Calculated properties

Within rev-vdW-DF2, the band of the C-C stretch of CH2 bonded to C and Si (mixed with the C-C stretch of CH3 bonded to C; rock of CH3 bonded to C; one mode per cell) at the reacting site after the step O-H* + Si(nPr)(OMe)3 → O-Si(nPr)(OMe)2* + MeOH on amorphous SiO2 with 4.1 OH per nm² (1.5 nm² cell) (remark: one small patch, and a learned potential made the glass; the product may have lower forms) is found to have an average bond length for the stretching mode of 1.540 angstrom.

The band of the symmetric Hf-O stretch of OH bonded to two Hf (mixed with the bend of OH bonded to two Hf; Hf-O stretch of OH bonded to two Hf; 2 modes per cell) at the reacting site after the step O-H* + HfBr4 → O-HfBr3* + HBr on (-111) facet of monoclinic HfO2 hydroxylated to 2.3 terminal and 2.3 bridging OH sites per nm² (computational cell 1.3 nm² in area) was studied in PBEsol (remark: the product may have lower forms), where its average bond length for the stretching mode equals 2.103 angstrom.

Within PBEsol, the band of the Si-N stretch of NH2 bonded to Si (3 modes per cell) at the reacting site before the step N-H* + Hf(OMe)4 → N-Hf(OMe)3* + MeOH on β-Si3N4(0001) with 6.0 NH2 and 6.0 NH per nm² (1.5 nm² cell) is found to have an average bond length for the stretching mode of 1.732 angstrom.

Within r2SCAN+rVV10, the band of the symmetric C-H stretch of CH3 bonded to Si (one mode per cell) at the reacting site after the step SiH3CH3(g) → SiH3* + CH3* (at the two atoms of one dimer (bare Si and bare Ge)) on H/Si(001)-(2×1) (fully covered apart from the reacting sites) (computational cell 2.4 nm² in area) (remark: the product may have lower forms) is found to have an average bond length for the stretching mode of 1.093 angstrom and a Cartesian interatomic force constant along the bond of 30.3 eV/Å².

The band of the In-O stretch of OH bonded to Hf and In (one mode per cell) at the reacting site after the step O-HfCl3* + H2O → O-HfCl2(OH)* + HCl (earlier: HfCl4 binds at O-H and loses Cl as HCl) on a-InGaZnO4 with 6.9 surface OH sites per nm² (computational cell 1.2 nm² in area) was studied in rev-vdW-DF2 (remark: one small patch, and a learned potential made the glass; other bonds also changed, which the equation doesn't show; the product may have lower forms), where its average bond length for the stretching mode equals 2.124 angstrom.